DFT results

We ran DFT (r2SCAN) on an O atom (bonded to 2 In and 1 Ga; 3.30 Å from the defect) at an O vacancy holding one H (charge -1; as H on metal; the missing O was bonded to 2 Ga and 1 Zn; nearest metals In at 2.0 Å, In at 2.1 Å, In at 2.4 Å, Ga at 2.8 Å and Ga at 3.5 Å) in glassy InGaZnO$_4$ (remark: not checked against measurements; a learned potential made the glass; it may ionize in a larger cell; metals trap two of the electrons, and in HSE06 such forms are almost never as stable as charge +1; without the cell's charged background, about 0.2 eV higher per unit of positive charge; with the core hole its sign may differ) and found that its initial-state O 1s binding-energy shift (relative to its element's mean in the defect-free film) is -0.49 eV and its initial-state O 1s binding-energy shift (relative to the same atom without the defect) is 0.00 eV.